DFT results

formula  symmetry  case  theory  remark  result
reaction Ru(PhEt)(chd)* → Ru(cyclo[CH2CHCHCHCHCH])(PhEt)* + H* on Ru(0001) precovered with 7.5 NH per nm²  -  1.59 nm² cell, PhEt: ethylbenzene, chd: 1,3-cyclohexadiene  harmonic transition-state theory on rev-vdW-DF2  this method missed its lab check on clean surfaces' barriers; any barrier to entering the layer is left out; may be too fast, as any rise to the separated fragments isn't counted  log10 of the unblocked reaction probability per gas-surface encounter at 300 °C (no blocking by the layer) -3.1
the reaction Mo(HF)(NH)F5* → Mo(NH)F5* + HF* on Mo/N-terminated β-Mo2N(001)  -  -  rev-vdW-DF2  this method puts whole depositions too far uphill; a bond is so stretched that an adsorbate may be little more than its pieces  ΔEr (each adsorbed species calculated separately) -0.31 eV
amorphous phase of In-Ga-Zn-O with 4:2:3 cation stoichiometry  -  Zn atom (neighbours O at 1.93, 2.03, 2.31 and 2.31 Å; H at 1.61 Å; nearest metal In at 3.16 Å; 1.61 Å from the defect) at an O vacancy holding one H (charge -1; as H on metal; the missing O was bonded to 3 In and 1 Zn; nearest metals In at 1.9 Å, In at 2.2 Å, In at 2.2 Å, In at 2.4 Å and Zn at 2.9 Å)  LAK on r2SCAN geometries  such values missed their lab check; a learned potential made the glass; it may ionize in a larger cell; metals trap two of the electrons, and in HSE06 such forms are almost never as stable as charge +1  nuclear quadrupole coupling constant C_Q of ⁶⁷Zn 26.3 MHz; ηQ 0.26
reaction Al(CH3)(Cp)* → Al(CH3)* + (Cp)* on Al-terminated γ-TiAl(110)  -  -  rev-vdW-DF2  this method missed its lab check  activation barrier relative to the adsorbed reactant 0.30 eV
gas-phase electron-impact dissociative ionization e + C2H5Br → C2H5⁺ + Br + 2e  -  parent molecule: bromoethane  ωB97M-V//ωB97X-D3(BJ)  -  0 K thermochemical threshold energy 10.90 eV
cyclo[C(CH3)(SiH)CHCHCHCH] adsorbed on Sc/Si-terminated ScSi(010) (axes c < a < b)  -  -  RPBE//rev-vdW-DF2  the same calculation in rev-vdW-DF2 missed its lab check; the program warned about an electronic state  ΔE_form with CH4, SiH4 and H2 gases as the energy reference 7.09 eV
baddeleyite-type HfO2  -  tantalum interstitial defect, net spin moment: 1 μB for charge +2, 0 μB for charge +1  DD-r2SCAN  the host also self-traps holes; such values missed their lab check  vertical emission energy for radiative capture of a hole by the defect in charge state +1 3.89 eV; vertical optical transition energy for hole ionization at q = +2 5.45 eV
amorphous phase of In-Ga-Zn-O with 1:3:6 cation stoichiometry  -  O atom (of those within 4 Å) whose 1s level changes most at an O vacancy (charge +2)  LAK with a full core hole on r2SCAN geometries  such values missed their lab check; a learned potential made the glass; some sites aren't minima in HSE06; some sites include a lasting rearrangement of the glass  mean of 17 site-resolved O K-edge NEXAFS onsets (threshold of 0.25 Mb, spectra broadened by 1 eV and calibrated to the experimental peak of ZnO) 531.86 eV; lowest O K-edge XAS onset energy among 17 sites (at a cross section of 0.25 Mb, broadened by 1 eV, aligned to the experimental ZnO peak) 530.78 eV; oxygen K-edge X-ray absorption threshold, highest of 17 sites, taken where the cross section reaches 0.25 Mb with 1 eV broadening and calibration against the measured peak of ZnO 532.43 eV; O K-edge onset std. dev. (1σ, 17 sites) 0.47 eV; mean E_onset at the O K edge (3 sites bonded to 2 Ga + 1 Zn, threshold 0.25 Mb, broadening 1 eV, calibrated to expt. ZnO peak) 532.11 eV; site-averaged O K-edge XANES onset energy (3 sites with 1 In, 1 Ga, and 1 Zn nearest neighbors, 0.25 Mb cross-section criterion, 1 eV broadening, energy scale aligned with the measured ZnO peak) 531.55 eV
the gas-phase reaction [ZnCl(SH)]2 → 2 ZnCl(SH)  -  -  a collision-limit estimate on r2SCAN-D4//PBE0-D3(BJ)  not checked against measurements  common logarithm of an upper bound on the high-pressure-limit rate constant in s⁻¹ at 200 °C 7.2; common logarithm of an upper bound on the high-pressure-limit rate constant in s⁻¹ at 300 °C 9.2; common logarithm of an upper bound on the high-pressure-limit rate constant in s⁻¹ at 400 °C 10.6
H-passivated Si(100)-2×1 surface made up of H–Si–Si–H dimers  -  band of the scissor of CH2 bonded to C and N (mixed with the antisymmetric deformation of CH3 bonded to C; one mode per cell) at the reacting site after the step Si-H* + Hf(NEtMe)4 → Si-NEtMe* + HfH(NEtMe)3, cell covering 1.2 square nanometres  rev-vdW-DF2  the product may have lower forms  harmonic frequency 1416 cm-1
borophosphosilicate glass (BPSG) with 3 B and 2 P atoms per 14 Si atoms (Si28B6P4O75 cell)  -  one CO molecule, at the bottleneck window of one cell, a ring made up of 7 Si, 1 B, 2 P and 10 O, centered 2.2 Å from the nearest atom of the guest-free glass, shortest contact r(C···O) = 2.55 Å  transition-state theory on r2SCAN+rVV10  not checked against measurements; the glass is a bond-switching model; uncertain by an order of magnitude or more; a real film may be far more permeable  log10 P at 25 °C for that cell (dilute-gas permeability P in mol/(m·s·Pa)) -38.2; log10 P at 200 °C for that cell (dilute-gas permeability P in mol/(m·s·Pa)) -29.8; log10 P at 400 °C for that cell (dilute-gas permeability P in mol/(m·s·Pa)) -25.4; log10 P at 900 °C for that cell (dilute-gas permeability P in mol/(m·s·Pa)) -21.0
O-vacancy defect near the interface of an amorphous HfO2 film on amorphous SiO2  -  2.7 Å into the amorphous HfO2 from interface 1, total charge 0, reaction: the O vacancy + H2 → 2 H on its cations  r2SCAN+rVV10  one path at one site in one model; not checked against measurements  forward reaction barrier 0.13 eV; reverse barrier 2.63 eV; total-energy change from initial to final state -2.50 eV
gas-phase dissociative electron attachment e⁻ + GeMeBr → GeMe + Br⁻  -  -  B2GP-PLYP-D3(BJ)//ωB97X-D3(BJ)  not checked against measurements  0 K thermochemical threshold energy 0.34 eV
tetragonal polymorph of ZrO2 (P42/nmc) with germanium replacing 6.25% of the host cations  -  on a (001) polar-phase template at -1% epitaxial strain, in its own energetically favored orientation, one Zr30Ge2O64 quasirandom configuration  LDA  not checked against measurements  shortest pseudocubic lattice parameter 4.948 angstrom; bpc (apc ≤ bpc ≤ cpc) 5.040 angstrom; long-axis lattice parameter of the pseudocubic cell 5.176 angstrom
T-phase (P42/nmc) ZrO2 (100) film with 8 layers of metal ions and vacuum on both sides  -  top and bottom surfaces each with 4 H2O added per 37 Å², Miller indices of the 3.6 × 3.6 × 5.2 Å cell  one-shot HSE06 on r2SCAN+rVV10 orbitals and geometries  not checked against measurements  energy measured from the monoclinic (P21/c) bulk and a reservoir of free H2O at 0 K -9.1 meV per cation; E(parent bulk) − E(monoclinic P21/c bulk) 96.6 meV per cation
amorphous phase of In-Ga-Zn-O with 1:2:1 cation stoichiometry  -  O atom (neighbours Ga at 1.87 Å (which has 4 O), In at 2.05 Å (4 O), In at 2.22 Å (6 O); 2.31 Å from the defect) at an O vacancy holding one H (charge +1; as H on metal; the missing O was bonded to 3 In and 1 Ga; nearest metals In at 1.9 Å, In at 2.5 Å, In at 2.6 Å, Ga at 2.7 Å and Zn at 3.0 Å)  HSE06 ΔSCF on r2SCAN geometries  not checked against measurements; a learned potential made the glass; includes a lasting rearrangement of the glass; without the cell's charged background, about 0.2 eV higher per unit of positive charge  O 1s chemical shift in binding energy, referenced to the average of all O sites in the defect-free film 0.24 eV
the reaction Al(CH3)2F* → Al(CH3)2* + F* on Mo(321)  -  -  harmonic transition-state theory on r2SCAN+rVV10//rev-vdW-DF2  the same calculation in rev-vdW-DF2 missed its lab check on barriers  log10 of the rate constant of the forward reaction in s⁻¹ at 200 °C 10.7; log10 of the rate constant of the forward reaction in s⁻¹ at 300 °C 11.2; log10 of the rate constant of the forward reaction in s⁻¹ at 400 °C 11.5; log10(k_rev/s⁻¹) at 300 °C, per site at unit coverages 7.4; log10 of the reaction probability per gas-surface collision at 300 °C 0.0
substitutional Mn on Ni sites at the (011) twin boundary of MnP-type NiSi  -  replacing Ni at the most compressed boundary site, coverage of one solute atom per 0.66 nm²  r²SCAN  not checked against measurements  segregation energy from substitutional solution in the NiSi bulk (negative when the solute is bound) 0.01 eV
amorphous Si3N4 with 4.3×10¹⁴ cm⁻² NH2 and 4.3×10¹⁴ cm⁻² NH  -  reaction [CH3O3S]* + Mo(CO)6 → [CH3O3S]Mo(CO)5* + CO at a full inhibitor layer of methanesulfonic acid (bound by MeSO3H + NH2* → CH3SO3* + NH3; 3.4 per nm²), less one molecule per cell,, cell footprint 1.16 nm²  r2SCAN+rVV10  one patch of a glass that a learned potential made; the slab has a lower form  Bader partial charge on the reacting O atom in the transition-state structure -1.40 e; Bader partial charge on the reacting Mo atom in the transition-state structure 1.44 e; Bader partial charge on the reacting C atom in the transition-state structure 1.15 e
InGaZnO4  P2/m  nitrogen-silicon pair (N_O–Si_Ga), Ga and Zn ordered in rows, charge 0, on the O site with 2 Ga at 1.90 Å and 2 Zn at 1.99 to 2.34 Å, atom: Si with 3 O at 1.66 to 1.69 Å and 1 N at 1.70 Å, part of the defect  r²SCAN  -  net Bader charge on Si in the ground state 3.16 e
substitutional defect Si_Sn in an unsupported 1T-SnS2 sheet one monolayer thick  -  -  dielectric-dependent range-separated hybrid r2SCAN  such values missed their lab check  transition level ε(+2/0) measured from the VBM 0.88 eV; transition level ε(+2/0) measured down from the CBM 2.71 eV; (+2/0) charge transition level relative to the vacuum level -7.15 eV
In-doped β-Ga2O3 (C2/m, 4.17% of Ga sites substituted, 1.6×10²¹ cm⁻³)  -  neutral dopant in a periodic supercell, site coordinated by 6 O, undoped r2SCAN lattice parameters, Cs site symmetry, without SOC  HSE06 on r2SCAN geometries  this method missed its lab check  calculated doped-minus-undoped band gap difference using the host-like band edges 0.024 eV
InN  P6_3mc  gallium on an indium site at an I1-type (0001) stacking fault, charge state 0  r²SCAN  not checked against measurements  segregation energy at the site closest to the fault plane (negative = bound) 0.017 eV; segregation energy at the lowest-energy site near the fault (negative = bound) 0.000 eV; Δγ per 1% of sites (dilute random solution estimate) -0.2 mJ/m²
SiCl4 adsorbate on the (101) surface of α-cristobalite SiO2 bearing 2.4 Me3SiO– and 2.4 OH groups per nm²  -  undissociated, 0.61 molecules/nm²  r2SCAN+rVV10  distant slab atoms move, so it may depend on the cell's size; one of several forms of this termination  Bader charge on the adsorbate (net, positive for electron loss) 0.00 e; vacuum level shift upon adsorption 0.07 eV
F in an interstitial site at the commensurate NiAl(110)/3C-SiC(111) interface with Si termination on the SiC side  -  areal solute density 1/1.16 nm⁻², commensurate 10:14 surface cells, θ = 10.9°, ε(SiC) = 1.4%, -0.6%  r²SCAN  not checked against measurements; an idealized interface, with no sites tried inside the SiC; includes a transfer of charge that parted faces wouldn't have  interstitial-solute segregation energy to the SiC fracture surface from bulk NiAl (negative for favorable segregation) -5.79 eV
Sn-doped Ge (Fd-3m, 3.4×10²⁰ cm⁻³, 0.781 at.% substitutional Sn)  -  periodic arrangement of neutral dopant atoms, undoped bulk r2SCAN cell dimensions, without spin-orbit coupling, E_CBM evaluated at L  r²SCAN  not checked against measurements  impurity scattering potential for electrons (rms matrix element times cell volume) at q = 0.96 Å⁻¹ and 0.02 eV from the conduction band edge 52 eV Å³
elementary step SiBrCl* + * → SiCl* + Br* on tetragonal MoSi2(112) with Si termination  -  -  harmonic transition-state theory on RPBE//rev-vdW-DF2  -  log10 of the rate constant of the forward reaction in s⁻¹ at 200 °C 10.5; log10 of the rate constant of the forward reaction in s⁻¹ at 300 °C 10.8; log10 of the rate constant of the forward reaction in s⁻¹ at 400 °C 11.1
vacancy-compensated Gd-doped Pca2₁ Hf0.5Zr0.5O2, Gd on 6.25% of cation sites and vacancies on 1.56% of O sites  -  on a (001) polar-phase template at +3% epitaxial strain, in its own energetically favored orientation, one Hf15Zr15Gd2O63 quasirandom configuration  LDA  not checked against measurements; 4f levels left out  calculated bandgap energy (counting any defect levels) 3.40 eV
N_O in amorphous In-Ga oxide (In:Ga = 1:2)  -  on O site, pre-defect bond distances to Ga/In/In = 1.84/2.11/2.19 Å  r²SCAN  a learned potential made the glass; not checked against measurements, and a related check on crystals missed; a single hole may be bound too weakly; one site in one model; includes a lasting rearrangement of the glass  transition level ε(+1/0) measured down from the CBM 0.81 eV; transition level ε(+1/0) measured from the VBM 1.18 eV
amorphous phase of In-Ga-Zn-O with 1:1:4 cation stoichiometry  -  O atom (bonded to 4 Zn; 3.03 Å from the defect) at interstitial H (charge -1; as H on metal; nearest metals Zn at 1.7 Å, Zn at 1.7 Å, In at 2.8 Å, Ga at 3.0 Å and Zn at 3.4 Å)  LAK on r2SCAN geometries  such values missed their lab check; a learned potential made the glass; usually not the lowest form at this charge  ¹⁷O NMR quadrupolar coupling parameter C_Q 3.55 MHz
CuAl2  I4/mcm  P bound to the Cu vacancy, 2 Cu and 8 Al around the phosphorus atom  r²SCAN  -  q_Bader(P) -2.10 e; Bader atomic volume of phosphorus 23.5 Å^3
amorphous phase of In-Ga-Zn-O with 2:2:1 cation stoichiometry  -  Zn atom (bonded to 4 O; 3.65 Å from the defect) at interstitial H (charge +1; as a hydroxyl; nearest metals In at 2.5 Å, In at 2.7 Å, In at 2.7 Å, In at 2.7 Å and Zn at 2.7 Å)  HSE06 on r2SCAN geometries  such values missed their lab check; a learned potential made the glass; includes a lasting rearrangement of the glass  nuclear quadrupole coupling constant C_Q of ⁶⁷Zn 16.2 MHz